Computed values

When SrRhSn in P4/nmm is calculated with r2SCAN (remark: without LO-TO splitting), the top zone-centre optical mode is 187 cm-1. We ran HSE06 on Ti₂Ir in I4/mmm and found that its mean density of states in a window of roughly ±0.2 eV centred on EF is 0.312 states/eV per atom and its mean Fermi velocity ⟨vF⟩ is 5.593 10⁵ m/s. When SrAu₄Ag in F4̄3m is calculated with HSE06 (remark: doubtful), the mean density of states in a window of roughly ±0.2 eV centred on EF is 0.345 states/eV per atom. We ran PET-OMAD-S (machine-learned potential) on Zn₂LaSi₂ in P4/mmm and found that its incompressibility is 83 GPa.